According to r2SCAN+rVV10, C₁₆H₂₀N₂OS [P1̄] has an energy of formation of -0.13 eV per atom. At the r2SCAN level, the 119Sn Mössbauer spectrum of Sc10Sn3Te3 [P-62m] shows an isomer shift against CaSnO3 or SnO2 (Sn) of 1.76 mm/s, a quadrupole splitting (Sn) of -0.76 mm/s, a field gradient Vzz (Sn) of 8.91 ×10²¹ V/m² and a field gradient's asymmetry (Sn) of 0.41. At the r2SCAN+rVV10 level, silver(II) fluorosulfate (AgS₂O₆F₂) [P1̄] shows a bulk over shear modulus of 2.00, a longitudinal sound speed of 3.19 km/s, a transverse sound speed of 1.75 km/s, a mean sound speed of 1.95 km/s, a Debye temperature of 240 K and a minimum lattice thermal conductivity of 0.64 W/(m K). According to r2SCAN, Li₈Bi₂Po [Immm] has a nearest neighbours (Li–Li) of 2.78 Å, a nearest neighbours (Li–Bi) of 2.86 Å and a nearest neighbours (Li–Po) of 2.88 Å. According to r2SCAN+rVV10, Y₆InSe₅ [C2/m] has a states at the Fermi level of 0.38 per eV per atom. According to r2SCAN, Y2Mo2Ge2C [C2/m] has an elastic constant (C46) of 4.8 GPa. At the r2SCAN level, LaPtCuAl₅ [Imm2] shows an interband ε2 (0.5 eV) of 47, an interband ε2 (0.75 eV) of 29, an interband ε2 (1 eV) of 27, an interband ε2 (1.25 eV) of 26, an interband ε2 (1.5 eV) of 27 and an interband ε2 (2 eV) of 29. According to r2SCAN+rVV10, KRaTaS4 [P21/m] has an electron mass (along b) of 0.74 m_e, an electron mass (at 9° from c) of 1.5 m_e and an electron mass (at 9° from the normal to the bc plane) of 3.9 m_e. At the r2SCAN level, rubidium hexafluoroiridate(V) (RbIrF₆) [P1̄] shows an electron mass (along a) of 27 m_e. At the r2SCAN level, Ag₄ZnGa₇ [P3̄m1] shows a resistivity times mean free path along worst axis of 16.9 ×10⁻¹⁶ Ω m². At the r2SCAN level, La2Ir4CuAs3 [P-4m2] shows a colour CIELAB (L*) of 75, a colour CIELAB (a*) of 0.00, a colour CIELAB (b*) of 4 and a colour CIELAB (C*) of 4. At the r2SCAN level, Ti₄CoNiP₂ [Pm] shows a plasma frequency of 3.10 eV, a rms Fermi velocity of 2.89 ×10⁵ m/s, a resistivity times mean free path of 15.6 ×10⁻¹⁶ Ω m², a lowest plasma frequency of 2.22 eV, a highest plasma frequency of 3.84 eV and a resistivity times mean free path along best axis of 10.8 ×10⁻¹⁶ Ω m². At the r2SCAN level, TiFeRh₂ [P4/mmm] shows a resistivity times mean free path along worst axis of 14.5 ×10⁻¹⁶ Ω m². According to r2SCAN shifted to the HSE06 gap with spin–orbit coupling, Cs2PbGeCl6 [Fm-3m] has a direct absorption at 589 nm of 4.1 per μm and an efficiency of an ideal solar cell 0.5 μm thick by direct absorption of 28.1 %. According to r2SCAN, SrAu₅Ge₂ [Immm] has a permittivity at 633 nm (ε1) of -3.4 and a permittivity at 633 nm (ε2) of 21. At the r2SCAN with spin–orbit coupling level, cobalt diarsenide (CoAs₂) [Pbca] shows a valence spin splitting of 0.00 meV, a valence spin splitting coefficient α of 0.00 eV Å, a conduction spin splitting of 0.00 meV and a conduction spin splitting coefficient α of 0.00 eV Å.